## amorphous SiO2 with 4.1 OH per nm², C atom (in C4H11O2Si; bonded to 3 H and C) of the adsorbed product of the step O-Si(nPr)(OMe)2* + H2O → O-Si(nPr)(OH)(OMe)* + MeOH (earlier: Si(nPr)(OMe)3 binds at O-H and loses OMe as MeOH), coverage 0.69 per nm²
r²SCAN ΔSCF on r²SCAN+rVV10 geometries results
remark: not checked against measurements; one small patch, and a learned potential made the glass; the surface is metastable, as it has a lower form; the product may have lower forms
core-level C 1s binding-energy shift (relative to C bonded to 3 H and C in gaseous Si(nPr)(OMe)3): -0.64 eV
initial-state part of the C 1s shift (relative to C bonded to 3 H and C in gaseous Si(nPr)(OMe)3): 0.06 eV
final-state (screening) part of the C 1s shift (relative to C bonded to 3 H and C in gaseous Si(nPr)(OMe)3): -0.70 eV

## Ru(0001) with a quarter monolayer of atomic oxygen adsorbed at hcp hollows in a (2×2) arrangement, C atom (bonded to 3 H and Pt, and to Ru of the surface) of intact adsorbed Pt(MeCp)Me3, adsorption density 0.99 nm⁻²
r²SCAN ΔSCF on r²SCAN+rVV10 geometries results
remark: not checked against measurements; partly dissociated, with a bond stretched by over 18%
C 1s core-electron binding energy shift ΔCEBE relative to C with 3 H and Pt as bonded neighbours in Pt(MeCp)Me3 vapour, after adding the work function of the surface without the adsorbate: -0.34 eV
initial-state part of the C 1s shift (relative to C bonded to 3 H and Pt in gaseous Pt(MeCp)Me3, after adding the adsorbate-free surface's work function): 2.06 eV
final-state (screening) part of the C 1s shift (relative to C bonded to 3 H and Pt in gaseous Pt(MeCp)Me3, after adding the adsorbate-free surface's work function): -2.40 eV

## clean (110) surface of molybdenum, C atom (bonded to 2 H and 2 C; one of 2 alike) of intact adsorbed (benzene)(1,3-cyclohexadiene)ruthenium, adsorption density 0.89 nm⁻²
r²SCAN ΔSCF on r²SCAN+rVV10 geometries results
remark: not checked against measurements; partly dissociated, with a bond stretched by over 18%; the hole is probably overscreened in this small cell; a charge-transfer final state, so the main line may lie higher
core-level C 1s binding-energy shift (relative to C bonded to 2 H and 2 C in gaseous Ru(C6H6)(chd), after adding the adsorbate-free surface's work function): 0.38 eV
final-state (screening) part of the C 1s shift (relative to C bonded to 2 H and 2 C in gaseous Ru(C6H6)(chd), after adding the adsorbate-free surface's work function): -1.66 eV

## amorphous Al2O3 with a surface fluorine density of 7.2 nm⁻², C atom (bonded to H, 2 C and Co; one of 5 alike) of intact adsorbed CoCp(CO)2, adsorption density 0.90 nm⁻²
r²SCAN ΔSCF on r²SCAN+rVV10 geometries results
remark: not checked against measurements; one small patch, and a learned potential made the glass; the surface is metastable, as it has a lower form; a bond of the surface opens
core-level C 1s binding-energy shift (relative to C bonded to H, 2 C and Co in gaseous CoCp(CO)2): 0.10 eV
initial-state part of the C 1s shift (relative to C bonded to H, 2 C and Co in gaseous CoCp(CO)2): 0.82 eV
final-state (screening) part of the C 1s shift (relative to C bonded to H, 2 C and Co in gaseous CoCp(CO)2): -0.72 eV